First-principles data

Calculations on RbLaIn2Cl6 (space group R3) with PBEsol yield a static relative permittivity of 12.1.

With r2SCAN, we obtain for MgAlB4 (space group P6/mmm) ((1,1) superlattice) a ρλ along the c-axis of 18.45 10⁻¹⁶ Ω m².